Computed values

When Li3MgRh4Zn4 (space group No. 8) is calculated with r2SCAN+SOC (remark: doubtful: it includes the strain energy of another functional's geometry), the excess enthalpy over a mechanical mixture of Amm2 MgRhZn and Amm2 LiRhZn is 15.62 meV per atom.